compound & symmetry & system & theory & result & experiment \\
\hline
Ag2HgSnTeS3 & P1 & (100) face & DFT-r2SCAN & surface energy per unit area 0.23 J m⁻² & - \\
actinium oxyfluoride (AcOF) & F-43m & (110) face & DFT-r2SCAN & ionization energy 4.34 eV & - \\
Pb2(BO3)Br & P321 & gap: own, wavelength: 589, thickness: 500 & r²SCAN with independent particles and r²SCAN's gap, at long wavelengths & static refractive index in the independent-particle approximation 2.06; long-wavelength birefringence in the independent-particle approximation 0.022 & - \\
aluminum antimonide (AlSb) & F-43m & - & r²SCAN, without spin-orbit coupling, over all directions & average electron effective mass 0.35 m_0 & electron mass 0.39 m_e (300 K) \\
Fe6Ge2Si & P-62m & (30-32) face & DFT-r2SCAN & surface energy per unit area 1.61 J m⁻² & - \\
TaBSe & R-3m & - & DFT-r2SCAN & modulus of rigidity 39 GPa; Young's modulus 96 GPa & - \\
lead diselenide (PbSe2) & P-3m1 & - & r²SCAN+rVV10 & E_form -0.16 eV/atom & - \\
Ca5TaN5 & Pbcm & - & a photodiode's simulation (drift-diffusion, with HSE06's gap and AMSET on r²SCAN's bands) & photodetector bandwidth 3.72 GHz; bandwidth-efficiency product (BEP) 3.72 GHz; J_sat 281.8 A/cm²; quantum efficiency under 355 nm illumination 100 % & - \\